Computed values

We ran DFT (r2SCAN) on P substituting for Se (site 2 of 2) in W2SSe2Te (P3m1) (25% P) and found that its computed energy separation between the highest filled and lowest empty states is 0.000 eV.

We ran DFT (PBEsol) on a neutral S interstitial in MnCr₂S₄ (Fd-3m) (28-atom supercell) and found that its computed energy separation between the highest filled and lowest empty states is 0.078 eV.

When the neutral O vacancy (site 3 of 4) in BaPbZr₂O₆ (Amm2) (30-atom supercell) is calculated with HSE06@PBE, the computed energy separation between the highest filled and lowest empty states is 2.587 eV.

We ran r²SCAN+rVV10 on a P atom occupying a Se lattice site in MoSSe (P-6m2) (on 1 of 8 sublattice sites) and found that its computed energy separation between the highest filled and lowest empty states is 0.000 eV.